DFT results

[transition-state theory on RPBE] a single Si adatom on θ-TaN(0001), with a full layer of NH in the places of the next N (remark: the same calculation in r2SCAN+rVV10 missed its lab check on barriers; an idealized termination; the prefactor is assumed, and may be tenfold off): surface-diffusion hop rate per path, lowest-barrier direction, 25 °C = 32 s⁻¹, surface-diffusion hop rate per path, lowest-barrier direction, 100 °C = 7400 s⁻¹, surface-diffusion hop rate per path, lowest-barrier direction, 250 °C = 4e+06 s⁻¹, surface-diffusion hop rate per path, lowest-barrier direction, 400 °C = 1.4e+08 s⁻¹
[transition-state theory on rev-vdW-DF2 with r²SCAN+rVV10's prefactor] a single Ge adatom on bare NiSi(010), in the setting Pnma, whose b is the shortest axis (remark: the same calculation in r2SCAN+rVV10 missed its lab check on barriers; probably depends on the cell's size; the thin slab distorts; the surface is metastable, as it has a lower form): surface-diffusion hop rate per path, lowest-barrier direction, 25 °C = 3.2 s⁻¹, surface-diffusion hop rate per path, lowest-barrier direction, 100 °C = 840 s⁻¹, surface-diffusion hop rate per path, lowest-barrier direction, 250 °C = 470000 s⁻¹, surface-diffusion hop rate per path, lowest-barrier direction, 400 °C = 1.6e+07 s⁻¹
[transition-state theory on RPBE with rev-vdW-DF2's prefactor] a single O adatom on bare RuO2(110) (remark: the same calculation in r2SCAN+rVV10 missed its lab check on barriers; the slab's magnetism may be an artefact): surface-diffusion hop rate per path, lowest-barrier direction, 25 °C = 1.6e-10 s⁻¹, surface-diffusion hop rate per path, lowest-barrier direction, 100 °C = 5.3e-06 s⁻¹, surface-diffusion hop rate per path, lowest-barrier direction, 250 °C = 0.75 s⁻¹, surface-diffusion hop rate per path, lowest-barrier direction, 400 °C = 540 s⁻¹
[transition-state theory on r²SCAN+rVV10] a single Hf adatom on bare MgO(100) (remark: this method missed its lab check on barriers; assumes that the spin changes freely along the path): surface-diffusion hop rate per path, lowest-barrier direction, 25 °C = 0.0084 s⁻¹, surface-diffusion hop rate per path, lowest-barrier direction, 100 °C = 6.2 s⁻¹, surface-diffusion hop rate per path, lowest-barrier direction, 250 °C = 12000 s⁻¹, surface-diffusion hop rate per path, lowest-barrier direction, 400 °C = 750000 s⁻¹
[transition-state theory on r²SCAN+rVV10] Mn single adatom on one-layer WSe₂, 1.5% biaxial stretch (remark: this method missed its lab check on barriers): surface-diffusion hop rate per path, lowest-barrier direction, 25 °C = 7.8e+09 s⁻¹, surface-diffusion hop rate per path, lowest-barrier direction, 100 °C = 3e+10 s⁻¹, surface-diffusion hop rate per path, lowest-barrier direction, 250 °C = 1.4e+11 s⁻¹
[transition-state theory on rev-vdW-DF2 with r²SCAN+rVV10's prefactor] single Nb adatom on bare CoSi2(111), ending in a Si-Co-Si trilayer (remark: the same calculation in r2SCAN+rVV10 missed its lab check on barriers): surface-diffusion hop rate per path, lowest-barrier direction, 25 °C = 1.9e-23 s⁻¹, surface-diffusion hop rate per path, lowest-barrier direction, 100 °C = 2.7e-16 s⁻¹, surface-diffusion hop rate per path, lowest-barrier direction, 250 °C = 3.7e-08 s⁻¹, surface-diffusion hop rate per path, lowest-barrier direction, 400 °C = 0.0012 s⁻¹
[transition-state theory on r²SCAN+rVV10 with rev-vdW-DF2's prefactor] a single Cr adatom on bare β-Mo2N(001) (remark: this method missed its lab check on barriers; the slab's magnetism may be an artefact): surface-diffusion hop rate per path, lowest-barrier direction, 25 °C = 91000 s⁻¹, surface-diffusion hop rate per path, lowest-barrier direction, 100 °C = 2.9e+06 s⁻¹, surface-diffusion hop rate per path, lowest-barrier direction, 250 °C = 1.4e+08 s⁻¹, surface-diffusion hop rate per path, lowest-barrier direction, 400 °C = 1.3e+09 s⁻¹
[transition-state theory on rev-vdW-DF2 with r²SCAN+rVV10's prefactor] individual F atom on an uncovered ZrN(100) substrate (remark: the same calculation in r2SCAN+rVV10 missed its lab check on barriers; the program warned about an electronic state): surface-diffusion hop rate per path, lowest-barrier direction, 25 °C = 1200 s⁻¹, surface-diffusion hop rate per path, lowest-barrier direction, 100 °C = 88000 s⁻¹, surface-diffusion hop rate per path, lowest-barrier direction, 250 °C = 1.2e+07 s⁻¹, surface-diffusion hop rate per path, lowest-barrier direction, 400 °C = 1.9e+08 s⁻¹
[transition-state theory on RPBE with r²SCAN+rVV10's prefactor] a single Al adatom on Ag(111) under 3% of biaxial compression (remark: not checked against measurements; only a scale, as the barrier is under 3 kT): surface-diffusion hop rate per path, lowest-barrier direction, 25 °C = 4.4e+11 s⁻¹, surface-diffusion hop rate per path, lowest-barrier direction, 100 °C = 6.2e+11 s⁻¹, surface-diffusion hop rate per path, lowest-barrier direction, 250 °C = 9.1e+11 s⁻¹, surface-diffusion hop rate per path, lowest-barrier direction, 400 °C = 1.1e+12 s⁻¹
[transition-state theory on r²SCAN+rVV10] individual Zr atom on an uncovered TaC(100) substrate (remark: this method missed its lab check on barriers): surface-diffusion hop rate per path, lowest-barrier direction, 25 °C = 7e+08 s⁻¹, surface-diffusion hop rate per path, lowest-barrier direction, 100 °C = 3.1e+09 s⁻¹, surface-diffusion hop rate per path, lowest-barrier direction, 250 °C = 1.7e+10 s⁻¹, surface-diffusion hop rate per path, lowest-barrier direction, 400 °C = 4.3e+10 s⁻¹
[transition-state theory on PBEsol] a single Cr adatom on Rh(110) (remark: the same calculation in r2SCAN+rVV10 missed its lab check on barriers): surface-diffusion hop rate per path, lowest-barrier direction, 25 °C = 6.4e+08 s⁻¹, surface-diffusion hop rate per path, lowest-barrier direction, 100 °C = 2.9e+09 s⁻¹, surface-diffusion hop rate per path, lowest-barrier direction, 250 °C = 1.6e+10 s⁻¹, surface-diffusion hop rate per path, lowest-barrier direction, 400 °C = 4.3e+10 s⁻¹
[transition-state theory on rev-vdW-DF2 with r²SCAN+rVV10's prefactor] single chromium adatom on the chlorine-terminated (111) surface of silicon (one chlorine atom per top-layer atom) (remark: the same calculation in r2SCAN+rVV10 missed its lab check on barriers; the adatom is metastable, as it's lower once it enters or rearranges the surface): surface-diffusion hop rate per path, lowest-barrier direction, 25 °C = 5.8e+10 s⁻¹, surface-diffusion hop rate per path, lowest-barrier direction, 100 °C = 1.4e+11 s⁻¹